{"formula": "gaseous PH2(iPr)", "case": "name: isopropylphosphine", "xc": "binary-encounter-Bethe (BEB) theory on Hartree-Fock orbitals with an ωB97M-V threshold", "remark": "not checked against measurements", "total electron impact ionisation cross-section at 70 eV [Å²]": 12.4, "total electron impact ionisation cross-section at 100 eV [Å²]": 11.9, "total electron impact ionisation cross-section at 200 eV [Å²]": 9.16, "total electron impact ionisation cross-section at 500 eV [Å²]": 5.26, "total electron impact ionisation cross-section at 1000 eV [Å²]": 3.16}